Computed values

Compound, Space group, Theory, Remark, Maximum zone-center phonon frequency (no LO-TO splitting) [1/cm]
NbNiTa2Zr2, No. 12, PET-OMat-S (machine-learned potential), without LO-TO splitting, 260